First-principles data

Calculations on Sr3P14 [P21/c] (temperature: 300) with DFT (PBEsol) yield a κ_lat,c (300 K, BTE, PBEsol) of 0.79 W/(m·K).
With DFT (PBEsol), we obtain for CdBeSe2 [I-42d, tetragonal] (temperature: 300) a κ_lat,c (300 K, BTE, PBEsol) of 6.56 W/(m·K).
Calculations on chalcopyrite silver aluminum ditelluride (temperature: 300, grain: 20) with DFT (PBEsol) yield a κ_lat,c (300 K, BTE, PBEsol) of 2.04 W/(m·K).
Calculations on CuBe2GaTe4 [I-42m, tetragonal] (temperature: 300) with DFT (PBEsol) yield a κ_lat,c (300 K, BTE, PBEsol) of 18.87 W/(m·K).
With DFT (PBEsol), we obtain for Li4Sr2MgSi2N6 [C2/m, monoclinic] (temperature: 300) a κ_lat,c (300 K, BTE, PBEsol) of 3.34 W/(m·K).
Calculations on Cu2InBSe4 [I-4, tetragonal] (temperature: 300) with DFT (PBEsol) yield a κ_lat,c (300 K, BTE, PBEsol) of 3.38 W/(m·K).
With DFT (PBEsol), we obtain for TiSn7O16 [Immm, orthorhombic] (temperature: 300) a κ_lat,c (300 K, BTE, PBEsol) of 20.62 W/(m·K).
With DFT (PBEsol), we obtain for Mg3ZnSe4 [P-43m, cubic] (temperature: 300) a κ_lat,c (300 K, BTE, PBEsol) of 12.44 W/(m·K).
With DFT (PBEsol), we obtain for BaMg2P2 [P-3m1, trigonal] (temperature: 300) a κ_lat,c (300 K, BTE, PBEsol) of 4.87 W/(m·K).
With DFT (PBEsol), we obtain for Rb2LaCl5 [Pnma, orthorhombic] (temperature: 300) a κ_lat,c (300 K, BTE, PBEsol) of 0.40 W/(m·K).
Calculations on SnGe4Te4Se [R3m, rhombohedral] (temperature: 300) with DFT (PBEsol) yield a κ_lat,c (300 K, BTE, PBEsol) of 1.95 W/(m·K).
With DFT (PBEsol), we obtain for Sr3Al3N5 [P-1, triclinic] (temperature: 300) a κ_lat,c (300 K, BTE, PBEsol) of 5.22 W/(m·K).
Calculations on In7AlP8 [F-43m, cubic] (temperature: 300) with DFT (PBEsol) yield a κ_lat,c (300 K, BTE, PBEsol) of 33.43 W/(m·K).
Calculations on Ag2MgGeSe4 [I-4, tetragonal] (temperature: 300) with DFT (PBEsol) yield a κ_lat,c (300 K, BTE, PBEsol) of 0.52 W/(m·K).
Calculations on Ru2Si3 (diruthenium trisilicide) [Pbcn, orthorhombic] (temperature: 300) with DFT (PBEsol) yield a κ_lat,c (300 K, BTE, PBEsol) of 4.22 W/(m·K). When it is measured, the thermal conductivity is 2 W/(m K) (300 K).
With DFT (PBEsol), we obtain for orthorhombic MgSiN2 [Pna21] (temperature: 300) a κ_lat,c (300 K, BTE, PBEsol) of 54.26 W/(m·K). In the lab, it shows a thermal conductivity of 23 W/(m K) (ceramic, 300 K).